Calculated properties

oxygen vacancy with incorporated fluorine near the interface between amorphous Al<sub>2</sub>O<sub>3</sub> and the amorphous SiO<sub>2</sub> beneath it, 1.7 Å from interface 1 on the amorphous SiO<sub>2</sub> side | DFT-HSE06 (remark: one site in one model) | total spin magnetic moment (q = -1): 0.00 Bohr magnetons | d(F–Si), shortest bond of the F atom, q = -1: 1.656 Å | partial charge of the fluorine atom from intrinsic atomic orbitals, charge state -1: -0.47 e
perovskite NaTaO3, (111) film at +2% biaxial strain, space group P21/c, pseudocubic axes a ≤ b ≤ c | DFT-PBEsol (remark: the same calculation in r2SCAN+rVV10 missed its lab check; r2SCAN+rVV10 missed a lab check of how strain shifts anatase's soft mode; the soft mode is very sensitive to the pseudopotentials) | soft-mode frequency along the a axis: 46 cm^-1 | soft-mode frequency along the b axis: 46 cm^-1 | c-axis soft-mode frequency: 45 cm^-1 | soft-mode fraction of the ionic dielectric tensor component ε<sub>ion</sub>,aa: 0.53 | proportion of the ionic dielectric response along b arising from the soft phonon: 0.53 | proportion of the ionic dielectric response along c arising from the soft phonon: 0.93